We ran HSE06 (partly with r2SCAN force constants) + T-matrix and Boltzmann transport on magnesium-site boron (B_Mg) in MgO (charge state 0, 1 unpaired spin, B displaced from the lattice site, defect density 1e20 cm⁻³) (remark: the same calculation in r2SCAN missed its lab check; leaves out scattering by the defect's spin or reorientation) and found that its phonon thermal conductivity at 200 K is 61.1 W/(m K), its phonon thermal conductivity at 400 K is 31.2 W/(m K) and its phonon thermal conductivity at 600 K is 20.8 W/(m K).
When non-polar orthorhombic (Pbcn) Hf0.5Zr0.5O2 with Ce on 6.25% of the cation sites (clamped to the polar phase's (111) plane at +2% biaxial strain, in its own lowest orientation, one quasi-random Hf15Zr15Ce2O64 cell) is calculated with r2SCAN+rVV10, the mean atomic charge of Ce from Bader analysis is 2.43 e, the mean atomic charge of Hf from Bader analysis is 2.74 e, the mean atomic charge of Zr from Bader analysis is 2.70 e and the mean atomic charge of O from Bader analysis is -1.35 e.